According to rev-vdW-DF2, the surface dissociation step CH2C* + * → CHC* + H* on Co/Si-terminated CoSi(100) (remark: not checked against measurements) has a ΔrE for separately adsorbed species of 0.65 eV. According to HSE06 on r²SCAN geometries, InGaZnO4:Hf (R3m, 25% substitution on the In site, [Hf] = 3.1×10²¹ cm⁻³) (crystal with separate Ga and Zn layers, neutral dopants in a periodic supercell, undoped r2SCAN lattice parameters, without SOC) (remark: this method missed its lab check) has an optical band gap widening of the undoped host with the same number of electrons in the rigid-band model of 2.012 eV, a rigid-band electron optical effective mass of the undoped host at equal carrier density of 0.637 m₀ and an unscreened plasma energy of the undoped host in the rigid-band approximation at the same electron concentration of 2.58 eV. According to HSE06 (relaxed in HSE06) + transition-state theory with r²SCAN prefactors, oxygen vacancy in amorphous gallium–zinc oxide (Ga:Zn atomic ratio 1:1) (S7 (162-atom structural model)) (remark: a learned potential made the glass; not checked against measurements) has a log₁₀ D_eff (cm² s⁻¹) at 100 °C, accounting for trapping in charge state 0, with the Fermi level at the conduction-band minimum of -28.0, a log₁₀ D_eff (cm² s⁻¹) at 200 °C, accounting for trapping in charge state 0, with the Fermi level at the conduction-band minimum of -22.1, a log₁₀ D_eff (cm² s⁻¹) at 300 °C, accounting for trapping in charge state 0, with the Fermi level at the conduction-band minimum of -18.3 and a log₁₀ D_eff (cm² s⁻¹) at 400 °C, accounting for trapping in charge state 0, with the Fermi level at the conduction-band minimum of -15.6. At the LAK level, PdBe5 (space group F-43m) (r2SCAN structure) shows a resistivity–mean free path product, constant-λ approximation of 22.8 ×10⁻¹⁶ Ω m². At the transition-state theory on rev-vdW-DF2//r²SCAN+rVV10 level, the reaction Ru(tmm)(CO)3 → Ru(CO)3* + tmm* (Ru(tmm)(CO)3 = tricarbonyl(trimethylenemethane)ruthenium) at a full inhibitor layer of aniline (bound by aniline → C6H6N* + ½ H2; 5.4 per nm²) on bare Cu(111) surface (lateral cell area 1.48 nm², under 10 Pa of gas) (remark: not checked against measurements; a structure isn't fully relaxed; a surface atom is drawn up, over an unknown barrier; from a constrained structure, not a true saddle; its electronic state is in doubt; the final products' energy is unknown; with estimated vibrations) shows a log10(r_net / s⁻¹) per site at 150 °C, competing reactions neglected of -37.8, a log10(r_net / s⁻¹) per site at 250 °C, competing reactions neglected of -30.6 and a log10(r_net / s⁻¹) per site at 350 °C, competing reactions neglected of -25.8. At the r²SCAN molecular dynamics level, one impact of a neutral 15 eV Ar atom on Si(100)-(2×1) with Br-saturated dimers (1 Br on each dimer Si) (incident along the normal, aimed at a point 0.1 Å from the middle of the widest gap between the top atoms, on a line that passes 1.90 Å from Si 1.2 Å below the top and 0.15 Å from Si 2.5 Å below the top, slab at 0 K, depths below the host's highest atom, negative above it) (remark: one trajectory, not a mean) shows an instantaneous penetration depth of the projectile at 661.5 fs of -3.71 angstrom. According to r²SCAN-D4//PBE0-D3(BJ), the gas-phase reaction [GaMe2Et]2 → 2 GaMe2Et has a ΔH_298K of dissociation of 33.9 kJ/mol. At the scalar-relativistic r²SCAN level, an isolated pair of neutral Na and Mo atoms (lowest electronic state found, the interaction energy over the bare nuclei's repulsion) (remark: not checked against measurements) shows a screening function φ(0.2 Å) of 0.262, a screening function φ(0.25 Å) of 0.202, a screening function φ(0.3 Å) of 0.158, a screening function φ(0.35 Å) of 0.126, a screening function φ(0.4 Å) of 0.103 and a screening function φ(0.45 Å) of 0.0854. According to r²SCAN-D4//ωB97X-D3(BJ), the gas-phase dissociative ionization e⁻ + GeH(CF3) → Ge(CF3) + H⁺ + 2 e⁻ (remark: not checked against measurements) has a thermochemical reaction threshold ΔE(0 K) of 16.46 eV. At the B2GP-PLYP-D3(BJ)//ωB97X-D3(BJ) level, the gas-phase ion-pair formation e⁻ + RuH2(PF3)4 → RuH(PF3)4⁺ + H⁻ + e⁻ (remark: not checked against measurements) shows a thermochemical reaction threshold ΔE(0 K) of 9.96 eV. At the DFT-r2SCAN level, a Ga atom (bonded to 4 O at 1.79 to 1.91 Å) in low-density a-InGaZnO4 (ρ = 5.24 g/cm³) (quenched structure 7, no defects) (remark: such values missed their lab check; a learned potential made the glass) shows a gallium-71 quadrupolar coupling C_Q of -23.7 MHz and a η (EFG) of 0.54. At the rev-vdW-DF2 level, copper incorporated at one Si lattice site 1.5 Å beneath the IrSi(011) surface (Si-terminated) (axis convention b < a < c) (remark: this method missed its lab check on pure metals) shows a substitutional formation energy E_form (Cu supplied by solid copper, Si removed to solid silicon) of 2.41 eV and an energy of the impurity at this site relative to the same kind of site 4.5 Å deep (negative means more stable here) of -0.12 eV. At the PBEsol (partly with r²SCAN force constants) + T-matrix and Boltzmann transport level, a B-for-Be substitution (B_Be) in wurtzite BeO (space group P63mc) (q = +1, defect density 1×10²⁰ cm⁻³, without phonon-carrier scattering) (remark: the same calculation in r2SCAN missed its lab check on dopants that give free carriers) shows a mean phonon-defect scattering rate at 3 THz (mass perturbation only) of 0.0021 ns⁻¹, a mean phonon-defect scattering rate at 4 THz (mass perturbation only) of 0.0068 ns⁻¹, a mean phonon-defect scattering rate at 6 THz (mass perturbation only) of 0.038 ns⁻¹, a mean phonon-defect scattering rate at 8 THz (mass perturbation only) of 0.15 ns⁻¹, a mean phonon-defect scattering rate at 12 THz (mass perturbation only) of 1.0 ns⁻¹ and a mean phonon-defect scattering rate at 16 THz (mass perturbation only) of 0.97 ns⁻¹. According to DFT-HSE06, Bi on Hf's site in monoclinic HfO2 (space group P21/c) (in its lowest form at each charge) (remark: not checked against measurements) has an algebraically smallest eigenvalue of Pij, the elastic dipole tensor, in the -1 charge state with EF at the valence-band edge (positive if the crystal expands) of 12.7 eV, a P2 (principal elastic dipole components ordered P1 ≤ P2 ≤ P3, positive = expansive), q = -1, EF = E_VBM of 15.9 eV and a most positive principal value of the elastic dipole tensor for charge state -1, Fermi level pinned at the VBM (positive for an expansive defect) of 19.9 eV. According to B2GP-PLYP-D3(BJ)//ωB97X-D3(BJ), the gas-phase ion-pair formation e⁻ + ZnEtCl → ZnEt⁺ + Cl⁻ + e⁻ (remark: not checked against measurements) has a thermochemical reaction threshold ΔE(0 K) of 8.00 eV. According to rev-vdW-DF2//r²SCAN+rVV10, the reaction MoCl5 → MoCl4* + Cl* at a full inhibitor layer of acetic acid (bound by AcOH → C2H3O2* + ½ H2; 7.2 per nm²) on bare Pt(111) (1.67 nm² cell) (remark: not checked against measurements; a surface atom is drawn up, over an unknown barrier; an inhibitor lifts off the surface, over an unknown barrier; an unconfirmed saddle; includes a rearrangement of the surface; the adsorbed precursor is ionized, so this holds only at about one per cell; the inhibitors move aside, over an unknown barrier) has a transition-state energy relative to the adsorbed state of 2.28 eV. According to LAK ΔSCF on r²SCAN geometries, an O atom (neighbours Ga at 1.90 Å (which has 5 O), In at 2.06 Å (4 O), In at 2.18 Å (6 O); 2.57 Å from the defect) at interstitial H (charge -1; as H on metal; nearest metals Zn at 1.7 Å, In at 2.0 Å, Zn at 3.0 Å, In at 3.0 Å and Zn at 3.5 Å) in amorphous In-Ga-Zn-O (In:Ga:Zn = 2:1:3) (remark: not checked against measurements; a learned potential made the glass; usually not the lowest form at this charge; without the cell's charged background, about 0.2 eV higher per unit of positive charge) has an O 1s chemical shift in binding energy, referenced to the average of all O sites in the defect-free film of -0.33 eV. At the vdW-DF2 level, tBuOH adsorbed on Ir(111), with a quarter layer of O in fcc hollows (2×2) (adsorbed as the whole molecule, 0.98 per square nanometre) shows a min. d(O–Ir), adsorbate O to surface Ir of 2.43 angstrom. According to RPBE//rev-vdW-DF2, Br* + Si3H8* → HBr* + SiH3SiH2SiH2* on Si-terminated Mo3Si(110) (remark: not checked against measurements; an adsorbate has partly split) has a ΔrE for separately adsorbed species of 0.82 eV. At the RPBE-D3//r²SCAN+rVV10 level, atomic O on adsorbate-free rutile TiO2(110) (adsorbate loading of 0.87 per nm²) (remark: not checked against measurements; depends on the slab's thickness) shows an adsorption energy (negative if bound) of -1.74 eV and an adsorption energy using one-half the total energy of free O2 as the zero of 1.16 eV. According to r²SCAN ΔSCF, a Ti atom (bonded to 4 N at 2.08 to 2.12 Å; 2.1 Å from the defect's centre; 2.1 Å into the electrode from the electrode's outer plane) at an N vacancy (4.2 Å into the electrode from the electrode's outer plane) in a stack of amorphous SiO2 between TiN(001) electrodes with 1.7 more O per nm² (remark: atoms' shifts narrowly missed their lab check; one small model of the interface) has a Ti 2p BE shift vs. the same atom without the defect of -0.43 eV. At the rev-vdW-DF2 level, CH3CH(CH3)CHC(CH3)CH3 adsorbed on Ru(0001) (remark: this method missed its lab check on binding energies) shows a harmonic Gibbs free energy of adsorption at 10 Pa and 200 °C of 0.05 eV, a harmonic Gibbs free energy of adsorption at 10 Pa and 300 °C of 0.35 eV and a harmonic Gibbs free energy of adsorption at 10 Pa and 400 °C of 0.65 eV. At the HSE06 band edges on the r²SCAN+rVV10 line-up level, a short-circuited Pt(001)/PbTiO3(001)/Pt(001) capacitor with a tetragonal P4mm film (17 cation planes thick, ending in PbO, fcc Pt strained to fit the film, abrupt single-domain model, with La in place of all the outermost cations at its top interface, polarized away from the top interface) (remark: this method missed its lab check; a band edge is near the Fermi level in r2SCAN+rVV10, so carriers may spill into the film) shows an electron barrier height for polarization directed away from the interface of 2.27 eV, an electron Schottky barrier height with polarization pointing toward the interface of 1.42 eV, a hole injection barrier at the electrode from which the polarization points away of 0.65 eV and a hole barrier height for polarization directed toward the interface of 1.50 eV. At the PBEsol + Boltzmann transport with a constant mean free path level, BaCu4As2 (space group R-3m) (r2SCAN structure) (remark: the same calculation in r2SCAN missed its lab check) shows an ordinary Hall coefficient R0 at 295 K in a weak field parallel to a (negative for electron-like carriers) of -6.80 ×10⁻¹⁰ m³/C, a low-field ordinary Hall coefficient RH at 295 K for B ∥ c of 7.25 ×10⁻¹⁰ m³/C and a direction-averaged initial slope dρ_H/dB of the ordinary Hall resistivity at 295 K (negative if electron-like) of -2.11 ×10⁻¹⁰ m³/C.